Calculated properties

[DFT (r2SCAN)] ordered In0.5Al0.5Sb (P-4m2): 1D RMS atomic displacement (Al, 0 K) = 5.5 pm, 1D RMS atomic displacement (Al, 300 K) = 11.1 pm, 1D RMS atomic displacement (In, 0 K) = 4.3 pm, 1D RMS atomic displacement (In, 300 K) = 11.7 pm, 1D RMS atomic displacement (Sb, 0 K) = 4.0 pm, 1D RMS atomic displacement (Sb, 300 K) = 10.6 pm
[HSE06+SOC] Na2Zn2Si2O7 (Ama2), holes: thermopower S with 1e+18 carriers/cm³ at 300 K = 747 μV K⁻¹, thermopower S with 1e+19 carriers/cm³ at 300 K = 549 μV K⁻¹, thermopower S with 1e+20 carriers/cm³ at 300 K = 352 μV K⁻¹, thermopower S with 1e+21 carriers/cm³ at 300 K = 163 μV K⁻¹
[HSE06+SOC] ordered ZnTe0.5Se0.5 (R3m): intrinsic carrier density at 600 K = 5e+13 cm⁻³, intrinsic carrier density at 900 K = 6.1e+15 cm⁻³
[DFT (r2SCAN)] M-type GdTaO4: mean CLTE (1000 K) = 9.8 ×10⁻⁶ K⁻¹